Simulation summary

According to r2SCAN, SbB3O6 (C2) has a C11 of 222 GPa, a C12 of 68.8 GPa, a C13 of 58.0 GPa, a C22 of 55.9 GPa, a C23 of 11.9 GPa and a C33 of 142 GPa. At the r2SCAN+U and HSE06 level, Mn2ZrF8 (I-4) shows a C11 of 99.7 GPa, a C12 of 53.7 GPa, a C13 of 50.6 GPa, a C33 of 148 GPa, a C44 of 36.5 GPa and a C66 of 55.3 GPa. According to r2SCAN, Na4SnS4 (sodium tin sulfide) (P-42_1c, no. 114) has a C11 of 42.4 GPa, a C12 of 11.4 GPa, a C13 of 17.3 GPa, a C33 of 61.3 GPa, a C44 of 7.9 GPa and a C66 of 14.3 GPa. At the r2SCAN level, YCuS2 (yttrium copper sulfide) (P2_12_12_1, no. 19) shows a C44 of 40.7 GPa, a C55 of 45.3 GPa and a C66 of 45.0 GPa.